DFT results

Task: estimate the r²SCAN result for an extra Pd atom in amorphous Ru50Ti50 (relaxed from the largest voids, mean over sites) (remark: a learned potential made the glass).
Answer: Bader charge of Pd (at the easiest hop's saddle) -1.05 e, Bader volume of Pd (at the easiest hop's saddle) 19.7 Å³, magnetic moment of Pd (at the easiest hop's saddle) 0 μB and distance from Pd to its nearest atom (at the easiest hop's saddle) 2.39 Å

Task: estimate the r²SCAN+rVV10//rev-vdW-DF2 result for the reaction H2* + O* → OH* + H* on Si-terminated Mo3Si(110) precovered with 14.8 Si per nm² (1.35 nm² cell) (remark: the same calculation in rev-vdW-DF2 missed its lab check on clean surfaces' barriers; the layer has a lower arrangement that the search missed; the barrier may be too high, as the path starts above the reactants' lowest state; the surface itself rearranges; a lower path, on which other bonds change too, may exist; it binds differently on the clean surface).
Answer: energy of the transition state less that on the clean surface, both relative to the gas 0.76 eV

Q: What does TASK give for near-interface C_O in an a-SiO2/a-InGaZnO4 stack (1.7 Å into the amorphous InGaZnO4 from interface 1) (remark: one site in one model; a metastable level in HSE06; the same calculation in HSE06 missed its lab check)?
A: The transition level above valence band of amorphous InGaZnO4 (0/-1) is 1.45 eV.

Q: What does r²SCAN give for an O atom (bonded to 4 In; 3.47 Å from the defect) at interstitial H (charge -1; as H on metal; nearest metals In at 1.7 Å, Zn at 2.2 Å, Ga at 3.0 Å, In at 3.1 Å and In at 3.5 Å) in a-In–Ga–Zn–O with cation ratio In:Ga:Zn = 10:1:1 (remark: not checked against measurements; a learned potential made the glass; usually not the lowest form at this charge; includes a lasting rearrangement of the glass; without the cell's charged background, about 0.2 eV higher per unit of positive charge; with the core hole its sign may differ)?
A: The initial-state O 1s binding-energy shift (relative to its element's mean in the defect-free film) is 0.00 eV and the initial-state O 1s binding-energy shift (relative to the same atom without the defect) is 0.13 eV.

Q: What does LDA on PBEsol geometries give for random substitution of tungsten by niobium in tungsten in Im-3m, No. 229 (25.0 per 100 lattice sites)?
A: The density of states at the Fermi level is 0.42 states/(eV atom).

Q: What does DD-PBE0 on HSE06 geometries give for Hf on Al's site next to Li on Al's site in wurtzite AlN in P63mc (charge 0, spin 1/2, about C1 symmetry, nucleus: Hf with 5 N at 1.97 to 2.81 Å, part of the defect, 4.45 Å from the atom with the most spin) (remark: the isotropic part lacks core polarization)?
A: The isotropic ¹⁷⁷Hf hyperfine coupling a is -0.41 MHz and the axial ¹⁷⁷Hf hyperfine coupling b (A∥ = a + 2b) is 0.38 MHz.

Task: estimate the r²SCAN+rVV10 result for the reaction Mg* + 2 F* + 2 CH4(g) → Mg vacancy + Mg(CH3)2(g) + 2 HF(g) at a top Mg atom (originally bonded to 3 O and 3 F) on fluorinated MgO(111), with 13.1 F per nm² (1.22 nm² cell) (remark: this method missed its lab check on which materials etch).
Answer: overall reaction energy per atom removed 11.42 eV

Q: What does r²SCAN+rVV10//rev-vdW-DF2 give for CH3OH adsorbed on Rh(211) precovered with 1.7 (EtCp) per nm² (1.78 nm² cell) (remark: the same calculation in rev-vdW-DF2 missed its lab check on clean surfaces; the slab's lower magnetic state isn't used)?
A: The adsorption energy (negative if bound) is -0.91 eV.

Q: What does r²SCAN give for a Ga atom (with a share of the trapped electrons; neighbours O at 1.89, 1.89 and 1.91 Å; nearest metal Ga at 2.41 Å; 1.41 Å from the defect) at an O vacancy (charge 0; the missing O was bonded to 3 Ga and 1 Zn; nearest metals Ga at 1.4 Å, Ga at 1.8 Å, Zn at 2.6 Å, Ga at 2.8 Å and Ga at 3.5 Å) in Ga-Zn-O in the amorphous phase (Ga:Zn at. ratio 5:1) (remark: such values missed their lab check; a learned potential made the glass; includes a lasting rearrangement of the glass)?
A: The quadrupole coupling C_Q of ⁷¹Ga is 23.7 MHz and the field-gradient asymmetry η is 0.28.

Task: estimate the HSE06 result for Al_Ga–Ti_Ga in beta-gallium(III) oxide (charge 0, spin 1/2, on the Ga site with 6 O at a mean 2.00 Å and the Ga site with 6 O at a mean 2.00 Å, about C1 symmetry, nucleus: Al with 6 O at 1.87 to 2.00 Å, part of the defect, 3.04 Å from the atom with the most spin).
Answer: quadrupole coupling eQVzz/h of ²⁷Al -1.90 MHz, field-gradient asymmetry η 0.84, net spin on the atom (in its Voronoi cell) 0.004 electrons, net s spin on the atom (in its PAW sphere) 0.003 electrons and net p spin on the atom (in its PAW sphere) 0.001 electrons

Q: What does r²SCAN give for Al diffusion along the Σ17 (530)[001] symmetric tilt grain boundary in bcc Mo (remark: this method missed its lab check; may depend on the cell's width)?
A: The migration barrier of the Al interstitial or interstitialcy (along [3-50]) is 1.85 eV.

Q: What does PBEsol give for the band of the O-H stretch of hydrogen-bonded OH bonded to two Hf (the higher in wavenumber of 2 such; one mode per cell) at the reacting site before the step O-H* + O-MoO2Cl* → (O)2MoO2* + HCl (earlier: MoO2Cl2 binds at O-H and loses Cl as HCl) on hydroxylated monoclinic HfO2(-111), with 2.3 terminal OH and 2.3 bridging OH per nm² (1.3 nm² cell) (remark: other bonds also changed, which the equation doesn't show)?
A: The mean length of the stretching bonds is 0.983 Å.

Q: What does TASK give for a •N≡Si2Ga dangling bond with an added F, near the interface of Si3N4 on polar-face Al0.25Ga0.75N (1.3 Å into the amorphous Si3N4 from interface 1, the metal face, (0001), of Al0.25Ga0.75N against Si3N4) (remark: one site in one model; one charge is only metastable; a lower structure may be missing; the passivant also bonds to other atoms; the passivant doesn't stay bonded at the defect; the defect moves or rebonds away from this site; the same calculation in HSE06 missed its lab check)?
A: The transition level above valence band of Al0.25Ga0.75N (0/-1) is -0.60 eV.

Q: What does DD-PBE0 on HSE06 geometries give for Ta_Hf–Y_Zr in ordered Hf0.5Zr0.5O2 in Pc, No. 7 (polar orthorhombic phase, Hf and Zr in alternate (001) planes, charge +1, spin 1/2, about C1 symmetry, nucleus: Hf with 7 O at 2.05 to 2.21 Å, 2.16 Å from the atom with the most spin) (remark: a lower, rearranged state exists)?
A: The net spin on the atom (in its Voronoi cell) is -0.017 electrons.

Q: What does HSE06 give for Ga_Si–Cr_i in diamond cubic silicon in Fd-3m, No. 227 (in its lowest form at each charge)?
A: The transition level above the valence band top at a hydrostatic volume change of -1.5% (+1/0) is 0.270 eV, the transition level above the valence band top at a hydrostatic volume change of +1.5% (+1/0) is 0.272 eV, the transition level above the valence band top at -2% biaxial strain in the (001) plane in the most favourable orientation (+1/0) is 0.259 eV, the transition level above the valence band top at +2% biaxial strain in the (001) plane in the most favourable orientation (+1/0) is 0.172 eV, the transition level above the valence band top at -1% strain under uniaxial stress along [110] in the most favourable orientation (+1/0) is 0.230 eV and the transition level above the valence band top at +1% strain under uniaxial stress along [110] in the most favourable orientation (+1/0) is 0.250 eV.

Q: What does PBEsol ΔSCF on r²SCAN+rVV10 geometries give for a Zn atom (bonded to 2 C, and to N and 2 Ta of the surface) of intact adsorbed ZnEt2 on clean, distorted cubic TaN(100) surface (coverage 0.65 per nm²) (remark: its lab check passed, but had no case like this; the thin slab distorts; the surface is metastable, as it has a lower form; the slab is probably too thin, so it may be 0.4 eV off; its calibration, in a metal, may not carry over)?
A: The core-level Zn 2p3/2 binding energy (from the Fermi level, calibrated to one measured line) is 1022.33 eV.